Relaxed structures from a DFT study of an O vacancy near the interface of HfO2/SiO2 on Si(001)

They can include metastable forms and reference structures, such as a clean host or a free molecule. Learned potentials proposed many of the starting structures, and made any amorphous part.

A periodic cell (H8Hf66O259Si244), relaxed in HSE06:
577
Lattice="10.8885 10.8885 0 -10.8885 10.8885 0 1.0762 -0.3654 37.9438" pbc="T T T"
O -2.563 19.052 0.133
O -2.578 8.112 0.2
O -8.035 13.622 0.167
O 2.855 13.625 0.159
Si -1.405 20.191 0.213
Si -1.415 9.243 0.258
Si -6.865 14.75 0.304
Si 4.025 14.756 0.299
Si -3.698 17.908 0.348
Si 1.587 1.746 0.436
Si 1.99 7.038 0.363
Si -6.788 9.402 0.426
Si 4.078 9.393 0.4
Si 1.593 12.63 0.428
Si 2.003 17.951 0.37
Si -3.701 6.98 0.499
Si -1.717 3.579 0.631
Si -3.386 12.703 0.564
Si 7.496 12.696 0.619
Si -1.712 14.473 0.605
Si 0.233 19.052 1.522
Si 0.24 8.136 1.553
Si 2.819 10.947 1.614
Si -8.066 10.953 1.621
Si 3.017 5.467 1.723
Si -5.262 8.205 1.748
Si 5.64 8.2 1.683
Si -2.407 10.908 1.683
Si 8.496 10.908 1.71
Si -5.22 13.677 1.659
Si 5.66 13.687 1.68
Si -2.612 16.315 1.711
Si 3.017 16.363 1.722
Si -2.589 5.394 1.803
Si 0.097 2.777 1.871
Si 0.095 13.667 1.853
Si -1.129 17.694 2.949
Si -1.111 6.795 3
Si -9.369 9.54 2.986
Si 1.522 9.539 2.99
Si -3.853 9.584 3.033
Si 7.029 9.57 3.013
Si -6.621 12.276 2.975
Si 4.259 12.271 2.976
Si 1.555 4.17 3.077
Si -6.553 6.812 3.126
Si 4.35 6.821 3.094
Si -3.963 15.032 3.117
Si 1.551 15.058 3.066
Si -1.106 1.298 3.195
Si -3.971 4.122 3.167
Si -1.115 12.187 3.171
Si -2.493 19.058 4.345
Si -2.545 2.715 4.432
Si 0.206 5.496 4.443
Si -7.987 8.201 4.376
Si -2.49 8.175 4.363
Si 2.916 8.2 4.366
Si -5.26 10.925 4.371
Si 5.628 10.916 4.362
Si -7.963 13.635 4.374
Si -2.547 13.619 4.403
Si 2.918 13.635 4.371
Si 0.188 16.395 4.41
Si -5.254 5.481 4.537
Si 5.641 5.483 4.51
Si -10.633 10.84 4.49
Si 0.246 10.844 4.479
Si -6.607 9.553 5.746
Si 4.284 9.551 5.745
Si -1.164 14.99 5.75
Si -1.162 4.096 5.768
Si 4.253 4.095 5.784
Si -3.837 6.848 5.797
Si 7.053 6.844 5.784
Si 1.57 6.857 5.765
Si -1.157 9.507 5.783
Si -9.285 12.266 5.779
Si -3.91 12.272 5.755
Si 1.596 12.266 5.774
Si 6.974 12.254 5.764
Si 4.243 14.976 5.793
Si 1.55 17.742 5.758
Si -1.161 20.388 5.776
Si 0.209 2.733 7.121
Si 2.909 5.481 7.119
Si -5.235 8.202 7.126
Si 0.206 8.168 7.149
Si 5.658 8.198 7.12
Si -7.939 10.913 7.149
Si -2.532 10.901 7.092
Si 2.947 10.913 7.143
Si 8.357 10.89 7.096
Si -5.254 13.629 7.122
Si 0.204 13.627 7.112
Si 5.631 13.621 7.125
Si -2.503 16.344 7.145
Si 2.895 16.369 7.115
Si 0.197 19.054 7.149
Si -2.502 5.457 7.153
Si -1.178 1.365 8.458
Si -3.895 4.087 8.482
Si 1.559 4.122 8.473
Si -6.604 6.816 8.471
Si -1.146 6.815 8.52
Si 4.292 6.817 8.474
Si -9.323 9.535 8.481
Si 1.568 9.537 8.483
Si -3.866 9.56 8.483
Si 7.023 9.553 8.485
Si -6.576 12.277 8.507
Si -1.179 12.26 8.457
Si 4.308 12.273 8.508
Si -3.893 14.979 8.481
Si 1.552 15.01 8.472
Si -1.151 17.7 8.519
Si 2.95 2.791 9.82
Si -5.249 5.452 9.841
Si 5.644 5.453 9.845
Si -7.943 8.186 9.842
Si 2.949 8.187 9.842
Si 0.163 10.877 9.809
Si 11.052 10.873 9.811
Si -2.545 13.603 9.838
Si 8.344 13.6 9.838
Si 2.946 13.68 9.818
Si 0.208 5.448 9.869
Si -2.526 8.186 9.858
Si 8.362 8.182 9.861
Si -5.198 10.921 9.855
Si 5.69 10.917 9.853
Si 0.204 16.336 9.869
Si 1.559 1.384 11.054
Si 1.557 12.274 11.053
Si -1.205 4.089 11.177
Si -3.906 6.822 11.197
Si 1.583 6.826 11.201
Si 6.984 6.822 11.202
Si -6.536 9.538 11.181
Si -1.187 9.545 11.245
Si 4.353 9.538 11.182
Si 9.702 9.543 11.246
Si -1.207 14.978 11.179
Si 1.581 17.714 11.201
Si 4.312 4.111 11.254
Si -3.865 12.253 11.271
Si 7.023 12.251 11.27
Si 4.31 15 11.252
Si 0.172 2.658 12.415
Si -7.925 10.977 12.383
Si 2.963 10.979 12.38
Si 0.17 13.547 12.414
Si -2.555 5.468 12.551
Si 2.962 5.522 12.59
Si -5.209 8.184 12.617
Si 0.215 8.179 12.558
Si 5.68 8.184 12.618
Si -5.216 13.624 12.64
Si 5.671 13.624 12.638
Si -2.554 16.358 12.555
Si 2.961 16.41 12.589
Si 0.215 19.067 12.561
Si -2.561 10.854 12.68
Si 8.327 10.853 12.68
Si 1.529 4.046 13.69
Si -9.223 9.608 13.726
Si 1.665 9.609 13.721
Si 1.528 14.935 13.688
Si -1.162 6.82 13.907
Si -6.614 12.206 13.909
Si -1.104 12.214 13.907
Si 4.274 12.207 13.907
Si 9.785 12.212 13.907
Si -1.162 17.71 13.911
Si -6.638 6.925 14.034
Si 4.252 6.924 14.034
Si -3.879 15.017 14.004
Si 7.01 15.015 14.003
Si -3.885 9.482 14.135
Si 7.004 9.482 14.136
Si 2.619 2.521 15.05
Si 0.039 5.181 15.045
Si 2.617 13.411 15.048
Si 0.041 16.072 15.045
Si 0.56 0.187 15.146
Si 0.561 11.076 15.142
Si -2.168 2.968 15.165
Si -7.612 8.781 15.2
Si 3.279 8.782 15.193
Si -5.793 10.406 15.21
Si 5.095 10.408 15.208
Si -2.167 13.861 15.163
Si -5.035 5.768 15.298
Si 5.854 5.769 15.301
Si -2.646 7.845 15.451
Si 8.241 7.847 15.453
O 1.559 1.4 15.581
O -1.056 4.086 15.642
O 1.56 12.288 15.582
O -1.053 14.977 15.642
O -3.828 6.768 15.748
O 7.059 6.77 15.751
H 0.821 5.805 16.134
H 0.825 16.693 16.133
O 3.046 3.325 16.394
O 3.043 14.221 16.39
O 0.321 10.252 16.542
O -2.725 13.095 16.493
O 8.17 13.084 16.495
O 0.323 21.146 16.55
H -5.515 10.835 16.61
H 5.37 10.836 16.609
O 5.132 5.396 16.713
O 2.498 8.661 16.662
O 5.133 16.285 16.709
O 2.496 19.552 16.67
O -1.974 8.091 16.939
O -1.976 18.985 16.94
Si 1.294 9.369 17.511
Si 1.294 20.262 17.522
Si 2.583 3.386 17.942
Si 2.586 14.279 17.939
O -4.42 14.425 17.91
O 6.468 14.418 17.894
O -0.843 5.923 17.988
Si -3.024 13.611 17.995
Si 7.862 13.602 17.995
O -0.84 16.819 17.985
O 1.065 3.988 18.066
Si 5.313 4.643 18.12
O 1.069 14.883 18.07
Si 5.319 15.529 18.114
Si -1.088 7.511 18.18
O 0.347 8.254 18.197
Si -1.094 18.405 18.184
O 0.34 19.152 18.208
O -1.669 3.485 18.472
O -1.665 14.381 18.469
O 3.821 4.212 18.616
Si -0.389 4.499 18.636
O -8.225 12.797 18.564
O 2.667 12.797 18.553
O 3.827 15.101 18.613
Si -0.387 15.396 18.635
O -8.912 10.269 18.683
O 1.974 10.268 18.67
O -3.399 12.388 18.954
O 7.475 12.386 18.961
O -4.935 5.557 19.289
O 5.935 5.565 19.298
Si -8.819 11.654 19.52
Si 2.073 11.653 19.505
O -1.849 7.755 19.621
O -1.866 18.64 19.62
O 0.563 1.26 19.892
O 0.573 12.155 19.89
O -4.203 10.077 19.959
O 6.662 10.079 19.979
O -0.176 4.726 20.209
Si -3.337 11.434 20.241
O -0.181 15.624 20.209
Si 7.533 11.436 20.252
O -1.746 11.134 20.44
O 9.125 11.141 20.45
Si -4.497 5.181 20.804
O 2.944 11.479 20.848
Si -4.512 16.076 20.811
O -7.955 11.492 20.868
Si -0.499 1.025 21.058
O -3.058 4.527 21.09
Si -0.488 11.913 21.055
O -3.072 15.421 21.087
Si -1.67 7.984 21.219
Si -1.692 18.87 21.22
Hf -4.866 8.795 21.28
Hf 5.996 8.799 21.304
O 5.284 15.046 21.435
O -4.498 6.655 21.499
O 6.37 6.658 21.513
O -5.609 15.05 21.454
O -0.51 8.938 21.621
O -3.796 12.099 21.63
O 7.072 12.099 21.641
O 3.258 16.649 21.65
O -0.528 19.824 21.611
O 3.258 5.763 21.699
Hf -1.167 4.459 21.828
Hf -1.18 15.347 21.822
O -0.852 2.408 21.9
O -6.712 8.232 21.867
O 4.158 8.231 21.915
O -0.853 13.296 21.893
O -3.019 8.554 22.03
O 7.851 8.556 22.037
O -1.559 6.57 22.065
O -1.577 17.458 22.068
O 1.579 18.608 22.119
O 2.854 3.159 22.197
Si 3.896 4.374 22.225
O 1.566 7.702 22.183
O 2.853 14.038 22.159
Si 3.888 15.258 22.184
O 0.149 0.271 22.339
O 0.163 11.164 22.338
Si 3.034 18.081 22.346
Si 3.025 7.189 22.405
O -5.442 10.259 22.56
O 5.417 10.259 22.586
Hf -7.742 11.933 22.787
Hf 3.139 11.927 22.76
Hf 0.707 9.238 23.148
O 0.386 15.68 23.146
Hf 0.713 20.119 23.117
O 0.395 4.807 23.156
Hf -3.295 6.631 23.322
O -8.281 9.96 23.27
O 2.6 9.969 23.288
Hf -3.314 17.524 23.334
Hf -4.298 11.749 23.518
Hf 6.58 11.738 23.532
O -5.977 12.845 23.565
O 4.882 12.817 23.575
O 1.585 1.818 23.726
O 1.594 12.71 23.72
O -4.402 5.003 23.823
O 3.844 15.488 23.838
O 3.848 4.6 23.88
Hf -0.445 12.436 23.949
O -2.035 15.75 23.943
O -4.417 15.905 23.859
Hf -0.45 1.53 23.954
O -2.023 4.869 23.952
O -4.991 7.606 24.037
O -2.474 12.879 24.012
O 8.412 12.868 24.014
O 3.363 18.091 24.015
O 3.357 7.208 24.075
O 5.885 7.608 24.07
Hf -6.419 9.188 24.094
Hf 4.448 9.196 24.143
Hf 1.845 3.829 24.184
Hf 1.849 14.718 24.176
O 0.578 18.702 24.63
Hf -0.455 6.04 24.733
O 0.583 7.835 24.685
Hf -0.466 16.914 24.725
O -2.154 7.445 24.787
O -0.239 10.624 24.751
O 10.65 10.61 24.752
O -2.164 18.32 24.795
O -4.656 10.169 24.89
O 6.233 10.152 24.898
Hf 5.049 5.924 25.03
O -7.159 11.243 25.029
Hf -3.381 14.502 25.041
Hf 7.509 14.494 25.031
Hf 5.056 16.802 24.975
O 3.724 11.208 25.092
O 0.114 3.056 25.267
O 0.118 13.944 25.266
O 1.379 16.368 25.439
O 1.377 5.48 25.466
O -4.305 12.577 25.532
O 6.57 12.568 25.526
Hf -6.344 13.097 25.708
Hf 4.535 13.078 25.707
O 2.708 3.006 25.904
O 2.714 13.899 25.896
O 5.592 14.898 25.928
Hf 2.16 7.305 26.045
O -7.167 8.772 25.969
O 3.707 8.768 26.043
O -5.3 14.9 25.96
Hf 2.175 18.2 25.966
O -4.177 6.271 26.328
O 6.693 6.275 26.373
O -2.268 9.78 26.534
O 3.769 16.912 26.483
O -1.097 5.995 26.61
O 3.754 6.008 26.55
O 8.611 9.749 26.557
O -1.105 16.865 26.6
Hf -4.045 10.679 26.75
Hf -2.586 7.592 26.786
Hf 8.316 7.565 26.803
Hf -0.351 10.44 26.81
Hf 10.535 10.416 26.817
Hf 6.827 10.627 26.765
O 1.299 20.003 26.827
O 1.47 0.769 26.899
O -2.9 3.744 26.93
O 1.287 9.117 26.901
Hf -7.84 10.471 26.86
Hf 3.027 10.467 26.929
O 1.464 11.662 26.878
O -2.91 14.646 26.94
Hf 0.92 2.693 27.15
O -0.96 12.35 27.091
O 9.933 12.332 27.074
Hf 0.932 13.602 27.173
O -6.198 11.801 27.336
O 4.684 11.803 27.364
O -4.389 8.86 27.547
O 6.466 8.834 27.592
Hf -4.371 4.931 27.901
Hf -4.371 15.807 27.945
O -0.907 7.931 28.029
O 1.944 17.758 28.006
O -0.868 18.8 28.006
O 1.93 6.866 28.09
O -0.502 3.893 28.228
O 7.252 12.022 28.177
O -3.65 12.053 28.218
O -0.498 14.808 28.21
O 2.237 14.684 28.326
O 2.223 3.708 28.367
Hf -2.026 13.403 28.424
Hf 8.87 13.365 28.419
Hf 3.388 5.407 28.526
O -2.854 6.173 28.55
O -5.985 14.574 28.509
O 4.901 14.589 28.464
Hf 3.402 16.356 28.471
O -2.832 17.069 28.565
Hf -0.927 5.852 28.735
O -7.926 9.595 28.732
Hf -0.889 16.758 28.744
O -5.671 6.435 28.824
O 5.209 6.393 28.907
O 2.786 9.704 28.895
O -0.255 10.324 28.891
O 10.716 10.281 28.874
Hf 0.936 19.397 28.911
Hf 0.841 8.5 28.986
Hf 5.582 12.77 29.191
Hf -5.334 12.721 29.266
Hf 5.776 8.346 29.444
Hf -5.181 8.413 29.366
O 0.932 12.771 29.378
O 7.271 14.33 29.411
O 0.824 1.79 29.485
O -3.572 14.408 29.465
O -5.524 10.536 29.689
O 5.396 10.501 29.674
O -7.222 12.364 29.916
O 3.719 12.407 29.911
O 0.167 6.925 30.131
O 0.287 17.834 30.095
Hf 2.27 2.895 30.244
Hf 2.361 13.887 30.208
O 7.444 8.314 30.328
O 9.171 12.658 30.301
O -1.595 12.788 30.297
O 2.818 5.092 30.399
O -3.569 8.26 30.361
O 2.941 16.023 30.368
Hf -7.432 10.317 30.524
Hf 3.602 10.38 30.544
Hf -0.007 11.397 30.59
O -1.429 4.617 30.75
Hf 10.809 11.271 30.696
O -1.318 15.594 30.758
O 1.426 20.253 30.776
O -6.471 8.518 30.929
O 0.918 9.349 30.898
O 4.432 8.518 30.96
O 9.839 9.059 31.225
O 5.826 13.381 31.247
O -5.086 13.514 31.284
Hf 7.864 14.093 31.415
Hf -2.966 14.212 31.46
Si 8.315 8.696 31.62
O 1.929 11.748 31.628
O 1.942 0.846 31.681
O 0.933 3.663 31.668
O 1.102 14.661 31.664
Si -3.201 8.442 31.916
Si -0.43 4.474 31.985
Si -0.271 15.459 31.971
Hf 0.516 18.818 32.027
O 3.423 3.439 32.1
O -3.824 4.918 32.085
Hf 0.242 7.882 32.129
O 3.517 14.288 32.072
O -1.736 7.884 32.156
O 2.432 7.15 32.284
O -3.449 9.972 32.346
O 7.674 10.001 32.316
O -1.028 10.976 32.276
O 2.494 18.149 32.285
Hf 2.276 5.155 32.405
O -3.587 15.822 32.441
O 9.984 11.361 32.532
Si 4.825 13.487 32.534
Hf 2.592 16.115 32.454
O 0.244 5.8 32.627
O 8.348 7.375 32.558
O -3.08 12.622 32.61
Si -6.111 13.589 32.556
O 0.362 16.807 32.59
O 3.192 9.861 32.739
O 7.707 12.637 32.732
O -4.38 7.597 32.76
O -7.592 9.881 32.785
Si -2.492 11.164 32.924
O 4.236 12.016 32.905
O 4.745 16.845 32.931
Hf -6.709 8.014 32.979
Hf 4.041 8.022 33.035
Si 8.456 11.249 33.033
Si 2.723 11.387 33.017
O -6.638 12.105 32.96
O -1.204 3.599 33.125
Si -4.503 5.935 33.094
Si -8.107 11.394 33.054
O -1.041 14.521 33.083
O 5.785 7.025 33.193
Si 7.269 6.328 33.274
O 0.291 19.649 33.818
O 0.293 8.695 33.928
O 5.416 14.206 33.871
O -5.538 14.331 33.883
O 2.631 5.251 34.337
O 1.905 11.691 34.335
O 1.94 0.784 34.37
O 2.473 16.144 34.411
O -3.707 5.844 34.51
O -2.637 11.024 34.549
O 8.208 10.968 34.625
Si -0.872 14.385 34.743
Si -0.936 3.428 34.777
O 3.567 18.516 34.831
O 3.386 7.671 34.866
O 0.608 2.906 35.089
O 0.634 13.802 35.113
O -1.635 7.447 35.246
O -2.089 13.47 35.246
O -1.285 4.899 35.332
O 8.781 13.384 35.333
O -1.191 15.868 35.283
Si -2.329 17.071 35.329
O -1.5 18.459 35.276
Si -0.032 19.134 35.314
O 3.457 2.577 35.387
Si 2.467 6.449 35.419
Si -0.126 8.084 35.352
O 3.471 13.442 35.354
Si 5.09 13.704 35.404
Si -5.811 13.754 35.39
Si 2.537 17.393 35.428
Si 1.941 1.97 35.479
Si -2.424 6.057 35.494
Si -3.084 12.215 35.544
O -4.69 12.554 35.49
Si 1.948 12.857 35.471
O 0.919 6.881 35.633
Si 7.77 12.143 35.633
O 6.166 12.481 35.573
O 1.072 18.022 35.671
O -0.029 9.142 36.606
O 5.415 14.715 36.641
O 0 20.194 36.581
O -5.477 14.731 36.654
O -3.063 17.004 36.801
O 1.838 1.288 36.943
O 2.844 5.888 36.896
O 1.865 12.15 36.924
O 2.886 16.801 36.902
O -3.06 6.015 36.985
O -2.757 11.746 37.044
H 5.772 9.601 37.12
O 8.096 11.683 37.132
H -0.162 3.628 37.242
H -5.063 9.609 37.16
H -0.15 14.501 37.213
O -6.796 7.907 37.9
O 4.071 7.887 37.891
